rev-vdW-DF2 gives the band of the C-C stretch of CH3 bonded to C (mixed with the N-C stretch of CH3 bonded to N; N-C stretch of CH2 bonded to C and N; the higher in wavenumber of 2 such; one mode per cell) at the reacting site after the step O-H* + (O)2Hf(NEtMe)2* → (O)3Hf(NEtMe)* + HNEtMe (earlier: Hf(NEtMe)4 binds at O-H and loses NEtMe as HNEtMe, then the grafted group loses NEtMe as HNEtMe to another O-H) on a-SiO2 surface at a coverage of 4.1 OH/nm² (1.5 nm² cell) (remark: such values missed their lab check in r2SCAN+rVV10; one small patch, and a learned potential made the glass; the product may have lower forms) a harmonic wavenumber of 987 cm-1. r2SCAN+rVV10 gives a gain peak (mostly the symmetric stretch of H bonded to Mo and Si) in the infrared difference spectrum (after less before, reacting groups only, field normal to the surface, 20 cm-1 line width) of the step SiH3(NiPr2) → SiH3* + NiPr2* on adsorbate-free Mo(110) (1.1 nm² cell) (remark: such values missed their lab check in r2SCAN+rVV10; the product may have lower forms) a harmonic wavenumber of 1530 cm-1. rev-vdW-DF2 predicts that the band of the antisymmetric N-H stretch of hydrogen-bonded NH2 bonded to Si (mixed with the antisymmetric N-H stretch of weakly hydrogen-bonded NH2 bonded to Si; one mode per cell) at the reacting site after the step Ru(dmbd)(CO)3 → Ru(dmbd)(CO)2* + CO (dmbd = 2,3-dimethylbutadiene) on β-Si3N4(0001) with 6.0 NH2 and 6.0 NH per nm² (1.5 nm² cell) (remark: such values missed their lab check in r2SCAN+rVV10; the product may have lower forms) has a harmonic wavenumber of 3524 cm-1. PBEsol gives the band of the Zn-O stretch of O bonded to two Ga and two Zn (mixed with the Zn-C stretch of CH2 bonded to C and Zn; one mode per cell) at the reacting site before the step O-H* + O-ZnEt* → (O)2Zn* + C2H6 (earlier: ZnEt2 binds at O-H and loses Et as C2H6) on amorphous InGaZnO4 with 6.9 OH per nm² (1.2 nm² cell) (remark: such values missed their lab check in r2SCAN+rVV10; one small patch, and a learned potential made the glass) a harmonic wavenumber of 561 cm-1. HSE06 gives C on S's site next to Ti on Mo's site in 2H-MoS2 (P63/mmc) (2H polytype, at the measured lattice, charge 0, Cs symmetry, local vibrational mode: the 2nd highest of 3) a harmonic wavenumber of 592 cm-1. PBEsol gives the band of the Si-H stretch of SiH bonded to three Si (the lower in wavenumber of 2 such; one mode per cell) at the reacting site after the step Si-H* + Hf(NEt2)4 → Si-Hf(NEt2)3* + HNEt2 on 2×1-reconstructed (100) face of silicon with one hydrogen atom chemisorbed on every dimer atom (1.2 nm² cell) (remark: the product may have lower forms) a harmonic wavenumber of 2067 cm-1. PBEsol predicts that the band of the symmetric C-H stretch of CH2 bonded to C and Si (one mode per cell) at the reacting site after the step O-H* + Si(nPr)Cl3 → O-Si(nPr)Cl2* + HCl on OH-terminated α-Al2O3(0001) with 15.3 bridging OH nm⁻² (1.4 nm² cell) (remark: such values missed their lab check in r2SCAN+rVV10; the product may have lower forms) has a harmonic wavenumber of 2949 cm-1. PBEsol gives the band of the antisymmetric Si-C stretch of CH3 bonded to Si (mixed with the rock of CH3 bonded to Si; the higher in wavenumber of 2 such; 2 modes per cell) at the reacting site after the step SiMe3(NMe2) → SiMe3* + NMe2* on bare GaN(10-10) (1.0 nm² cell) (remark: the product may have lower forms) a harmonic wavenumber (intensity-weighted mean) of 663 cm-1. PBEsol gives the band of the bend of OH bonded to two Hf (mixed with the antisymmetric Hf-O stretch of O bonded to three Hf; the 3rd highest in wavenumber of 4 such; 2 modes per cell) at the reacting site after the step O-H* + O-HfCl3* → (O)2HfCl2* + HCl (earlier: HfCl4 binds at O-H and loses Cl as HCl; one surface proton had also moved) on hydroxylated (001)-oriented monoclinic HfO2 surface with 7.6 × 10¹⁴ bridging OH/cm² (1.1 nm² cell) (remark: such values missed their lab check in r2SCAN+rVV10; the product may have lower forms) a harmonic wavenumber (intensity-weighted mean) of 696 cm-1. RPBE at r2SCAN's lattice predicts that the Be_{In}-Si_{In} complex in zinc-blende indium phosphide (charge 0, Cs symmetry, local vibrational mode: the highest of 12 found about its light atoms) (remark: further local modes may be missing; the cell may be too small) has a harmonic wavenumber (64-site cell, one k-point) of 487 cm-1. r2SCAN+rVV10 predicts that the band of the rock of CH3 bonded to Si (the highest in wavenumber of 3 such; 3 modes per cell) at the reacting site after the step SiMe3(NMe2) → SiMe3* + NMe2* on adsorbate-free Ag(111) (1.2 nm² cell) (remark: such values missed their lab check in r2SCAN+rVV10; the product may have lower forms) has a harmonic wavenumber (intensity-weighted mean) of 829 cm-1 and a harmonic wavenumber with D in place of H of 671 cm-1. HSE06 at r2SCAN's lattice gives Na on Zn's site next to Si on Zn's site in wurtzite ZnO (P63mc) (charge +1, C1 symmetry, local vibrational mode: the 3rd highest of 4) (remark: its lab check passed, but had no case like this) a harmonic wavenumber of 832 cm-1. PBEsol at r2SCAN's lattice predicts that the B_{Si}-B_{Si} complex in 4H-silicon carbide (4H polytype, charge 0, C1 symmetry, local vibrational mode: the 2nd highest of 4, mostly of atoms other than the defect's B and B, in a phonon gap) (remark: its lab check passed, but had no case like this) has a harmonic wavenumber of 710 cm-1. rev-vdW-DF2 predicts that the band of the antisymmetric Hf-Cl stretch of Cl bonded to Hf (one mode per cell) at the reacting site after the step HfCl4 → HfCl3* + Cl* on adsorbate-free Co(0001) (0.8 nm² cell) (remark: such values missed their lab check in r2SCAN+rVV10; the product may have lower forms) has a harmonic wavenumber of 337 cm-1. r2SCAN predicts that N on O's site next to N on O's site in MgO (Fm-3m) (charge +3, C2v symmetry, local vibrational mode: the highest of 2, mainly a stretch of N-N) (remark: its lab check passed, but had no case like this) has a harmonic wavenumber of 1836 cm-1 and a harmonic wavenumber (¹⁵N in place of ¹⁴N at both of the defect's N) of 1774 cm-1. HSE06 at r2SCAN's lattice gives the B_{Si}-Sb_{Si} complex in zinc-blende SiGe (an ordered alloy, charge 0, Cs symmetry, local vibrational mode: the 2nd highest of 3) a harmonic wavenumber (64-site cell, one k-point) of 577 cm-1.